First-principles data

CrFe₅In₂ (I4/mmm) | PET-OMat-S (machine-learned potential) | bulk modulus K: 98 GPa
VWGe₄ (C2/m) | SCAN | near-Fermi-level density of states (DOS, window half-width ≈ 0.2 eV): 0.369 states/eV per atom